DFT results

Compound & System & Functional & Remark & Lowest-formation-energy charge state at the VBM of monoclinic HfO$_{2}$ [e] & Equilibrium charge state q for E$_{F}$ at the monoclinic HfO$_{2}$ CBM [e] \\
\hline
O vacancy with added H and F near the interface of monoclinic HfO2(001) on amorphous SiO2 & d = 0.2 Å from interface 1 into m-HfO$_{2}$ & HISS & one site in one model; shallow levels aren't counted; includes a wider rearrangement of the stack & 2 & -2 \\